Computed values

With PBE0-D3(BJ)//ωB97X-D3(BJ), we obtain for the dissociative attachment process e + GaF2(OH) → F + GaF(OH)⁻ in the gas phase (remark: not checked against measurements) a 0 K thermochemical threshold energy of 2.67 eV.

Calculations on the gas-phase dissociative electron attachment e⁻ + AlMe2(acac) → AlMe2⁻ + acac (acac: acetylacetonato) with r²SCAN-D4//ωB97X-D3(BJ) (remark: not checked against measurements) yield a 0 K thermochemical threshold energy of 5.07 eV.